compound & space group & case & theory & net spin moment of the cell [μB] & largest spin moment on one atom [μB] \\
\hline
InSiTe$_3$ & P$\bar{3}$1m, #162 & Co dopant on a Te site (Co$_\text{Te}$), on 1 of 18 sublattice sites & rVV10 & 1.002 & 1.099 \\
SnI$_2$O$_6$F$_2$ & P2$_1$, #4 & neutral vacancy on the F sublattice (V$_\text{F}$) (site 2 of 2), 44-site supercell & SOGGA & 1.001 & 0.310 \\